Computed values

[r²SCAN] Nb5VGa2 (space group P-4m2, tetragonal): density = 8.10 g/cm³, signed distance to the hull of all other phases (positive above) = 68 meV per atom, cohesive energy (E_coh) = 5.52 eV per atom, density of states at the Fermi level = 1.12 per eV per atom
[r²SCAN] Bi5Al2O12 (space group C2/m, monoclinic): modulus of rigidity (G) = 50 GPa, Young's modulus = 132 GPa
[r²SCAN+U] paramelaconite (Cu4O3): density = 6.02 g/cm³, signed distance to the hull of all other phases (positive above) = 4 meV per atom; vs expt.: density 6.04 g/cm³ (paramelaconite, tetragonal)
[r²SCAN] WTc3 (space group P42/mmc): magnetic moment = 0.00 μB/atom